Simulation summary

crystal  space group  case  theory  remark  average of the two in-plane principal stresses (tension taken as positive) [GPa]
Ba2SrPbO  P4/mmm  +3.6% biaxial strain in the (001) plane  LAK  -  1.870
SnSi2Ge3  I-4m2  +3% biaxial strain in the (001) plane, other dimensions held  PBE  -  3.764
ordered W0.5Mo0.5O3  No. 25  +2.4% (001) biaxial strain, out-of-plane dimension fixed  PBE  -  10.68
ordered Mg0.5Cd0.5SnO3  No. 146  +1.5% (11-20) biaxial strain, out-of-plane dimension fixed  PBE  -  4.050
cubic perovskite KMgF3  Pm-3m  +1% biaxial strain in the (110) plane  RPBE  -  1.195
cubic Laves phase Au2Pb  -  +2.4% equibiaxial strain in (110)  WC  -  2.669
CdIn2SnSb4  Cm  +1.5% biaxial strain in the (001) plane, other dimensions held  PBEsol  -  1.367
Si2CN4  No. 41  +2.4% (001) biaxial strain, out-of-plane dimension fixed  PBEsol  -  10.15
SnWO5 (tin tungsten oxide)  No. 26  -1.6% equibiaxial strain in (100)  MACE-MPA-0 (machine-learned potential)  doubtful: it relaxed to a cell whose proportions differ from the given one's by over 8%  -0.572
cubic caesium tin iodide  -  -2.4% (111) biaxial strain, out-of-plane dimension fixed  PBEsol  -  -0.946
trigermanium tetranitride (Ge3N4)  No. 220  -2.25% (110) biaxial strain, out-of-plane dimension fixed  PBE  -  -10.71
ordered Hf0.5Zr0.25Ti0.25O2  No. 111  -1.5% equibiaxial strain in (001)  PBE  -  -6.555
strontium titanium trioxide (SrTiO3)  No. 160  +2.25% equibiaxial strain in (11-20)  rev-vdW-DF2  -  6.080
ordered SrHf0.5Ti0.5O3  No. 87  +3.6% equibiaxial strain in (001)  PBEsol  -  10.25
ordered Ge1.5Si1.5N4  No. 6  +3% equibiaxial strain in (100)  PBE  -  10.29
YInSc5N7 (yttrium indium scandium nitride)  No. 8  +2% (001) biaxial strain, out-of-plane dimension fixed  PBEsol  -  8.776
ordered W0.5Mo0.5SeTe  No. 156  +3% equibiaxial strain in (0001)  rev-vdW-DF2  -  4.852
indium trifluoride (InF3)  No. 221  -3% equibiaxial strain in (110)  PBE  -  -4.531
AgCuNiSn  F-43m  +1.5% biaxial strain in the (001) plane  PBE  doubtful  0.718
YSc3O6 (yttrium scandium oxide)  No. 146  +4.5% (11-20) biaxial strain, out-of-plane dimension fixed  PBE  -  12.84
ordered Ge0.5Si2.5N4  No. 82  +3% equibiaxial strain in (110)  PBE  -  14.15
hexagonal lanthanum sesquioxide  No. 164  -3% (0001) biaxial strain, out-of-plane dimension fixed  PBEsol  -  -12.21
HfSnSi2O8  I-4m2  +3% biaxial strain in the (110) plane  PBE  -  8.533
Co-Pt-Pd compound Co2PtPd  No. 47  +0.75% equibiaxial strain in (001)  PET-OMat-S (machine-learned potential)  -  2.602
Ag-Zn compound AgZn3  No. 187  +2.4% equibiaxial strain in (0001)  optB88-vdW  -  2.162
ordered Sn0.2Si0.3Ge0.5  No. 119  +1.2% equibiaxial strain in (001)  vdW-DF  -  1.115
ScInAlN3  C2/m  -3.6% biaxial strain in the (100) plane  LDA  -  -17.33
Au-Ag-In compound AuAg3In  No. 160  -1.5% equibiaxial strain in (0001)  PBEsol  -  -1.876
ordered In0.8Ga0.2Sb  No. 8  +2.4% (001) biaxial strain, out-of-plane dimension fixed  PBE  -  1.893
B20 cobalt monosilicide  -  -4.5% (001) biaxial strain, out-of-plane dimension fixed  WC  doubtful  -32.88
SrHfTa2O8 (strontium hafnium tantalum oxide)  No. 8  -1.5% equibiaxial strain in (001)  SevenNet-0 (machine-learned potential)  -  -4.550
tungsten(VI) sulfide (WS3)  No. 221  +1.5% equibiaxial strain in (001)  optB88-vdW  -  3.120